First-principles data

When HfVO4 in Pmmm is calculated with DFT (PBEsol) (remark: without LO-TO splitting), the highest Γ-point phonon frequency is 863 cm^-1. We ran DFT (PBEsol) on La2Sc2BiSb in I4mm (remark: without LO-TO splitting) and found that its highest Γ-point phonon frequency is 221 cm^-1. When PdNi2Sn4 in R-3m is calculated with MACE-MPA-0 (machine-learned potential) (remark: without LO-TO splitting), the highest Γ-point phonon frequency is 192 cm^-1. We ran DFT (PBEsol) on CrSbSe in P2_13 (remark: without LO-TO splitting) and found that its highest Γ-point phonon frequency is 252 cm^-1. When BaCuSn3 in I4mm is calculated with DFT (PBEsol) (remark: without LO-TO splitting), the highest Γ-point phonon frequency is 177 cm^-1. When CoNiZn2 in Fm-3m is calculated with PET-OMat-S (machine-learned potential) (remark: without LO-TO splitting), the highest Γ-point phonon frequency is 250 cm^-1. We ran PET-OMat-S (machine-learned potential) on W4B3 in C2/m (remark: without LO-TO splitting) and found that its highest Γ-point phonon frequency is 739 cm^-1. When BaSrCl4 in R-3m is calculated with MACE-MPA-0 (machine-learned potential) (remark: without LO-TO splitting), the highest Γ-point phonon frequency is 169 cm^-1. When FeCo4Ge in C2/m is calculated with DFT (PBEsol) (remark: without LO-TO splitting), the highest Γ-point phonon frequency is 295 cm^-1. We ran PET-OMAD-S (machine-learned potential) on HfNb2Sn in P2_1/m (remark: doubtful; without LO-TO splitting) and found that its highest Γ-point phonon frequency is 237 cm^-1. We ran SevenNet-0 (machine-learned potential) on ScTi2Co3 in P4/mmm (remark: without LO-TO splitting) and found that its highest Γ-point phonon frequency is 219 cm^-1. We ran SevenNet-l3i5 (machine-learned potential) on Ti3SiO in Cmcm (remark: without LO-TO splitting) and found that its highest Γ-point phonon frequency is 436 cm^-1. When LaNi2SnP in P4/nmm is calculated with SevenNet-0 (machine-learned potential) (remark: without LO-TO splitting), the highest Γ-point phonon frequency is 317 cm^-1. We ran PET-OMat-S (machine-learned potential) on Ti2CoGa3 in P6_3/mmc (remark: without LO-TO splitting) and found that its highest Γ-point phonon frequency is 347 cm^-1. When Fe5Pt2PdNi2 in P4/mmm is calculated with DFT (PBEsol) (remark: without LO-TO splitting), the highest Γ-point phonon frequency is 280 cm^-1. We ran DFT (PBEsol) on La2NiCuO6 in R-3 (remark: without LO-TO splitting) and found that its highest Γ-point phonon frequency is 610 cm^-1. We ran DFT (PBEsol) on PtPd8As2 in C2/m (remark: without LO-TO splitting) and found that its highest Γ-point phonon frequency is 246 cm^-1. We ran DFT (PBEsol) on VMo in P4/nmm (remark: without LO-TO splitting) and found that its highest Γ-point phonon frequency is 325 cm^-1. We ran PET-MAD-S 1.6 (machine-learned potential) on MgAu7Al2 in I4/mmm (remark: without LO-TO splitting) and found that its highest Γ-point phonon frequency is 294 cm^-1. We ran MACE-MPA-0 (machine-learned potential) on InSb3Se6 in P2_1/m (remark: without LO-TO splitting) and found that its highest Γ-point phonon frequency is 208 cm^-1. We ran PET-OMat-S+D3(BJ) (machine-learned potential) on In2Ga6Se7S in Cm (remark: without LO-TO splitting) and found that its highest Γ-point phonon frequency is 305 cm^-1. We ran MEAM (force field) on CoPt5 in P-62m (remark: without LO-TO splitting) and found that its highest Γ-point phonon frequency is 192 cm^-1. We ran DFT (PBEsol) on Hf4TaN4 in I4/m (remark: without LO-TO splitting) and found that its highest Γ-point phonon frequency is 587 cm^-1. We ran DFT (PBEsol) on CrTi2ZrN4 in R3m (remark: without LO-TO splitting) and found that its highest Γ-point phonon frequency is 601 cm^-1. When Hg2Zn2SeTe3 in P3m1 is calculated with DFT (PBEsol) (remark: without LO-TO splitting), the highest Γ-point phonon frequency is 187 cm^-1. We ran PET-OMAD-S (machine-learned potential) on BaCuSn in P4/nmm (remark: without LO-TO splitting) and found that its highest Γ-point phonon frequency is 152 cm^-1. We ran DFT (PBEsol) on Ba2AgAuAs2 in P-6m2 (remark: without LO-TO splitting) and found that its highest Γ-point phonon frequency is 171 cm^-1. We ran PET-MAD-S 1.6 (machine-learned potential) on FrSeO2F in P2_1/m (remark: doubtful: it relaxed to a cell whose proportions differ from the given one's by over 8%; without LO-TO splitting) and found that its highest Γ-point phonon frequency is 875 cm^-1. We ran DFT (PBEsol) on TiIrPdCu in F-43m (remark: without LO-TO splitting) and found that its highest Γ-point phonon frequency is 237 cm^-1. When RbCrSe2 in R-3m is calculated with DFT (PBEsol) (remark: without LO-TO splitting), the highest Γ-point phonon frequency is 255 cm^-1. We ran SevenNet-l3i5 (machine-learned potential) on MgZrTiO5 in C2/m (remark: without LO-TO splitting) and found that its highest Γ-point phonon frequency is 725 cm^-1. We ran DFT (LDA) on NaH2I in P2_1/m (remark: without LO-TO splitting) and found that its highest Γ-point phonon frequency is 3953 cm^-1.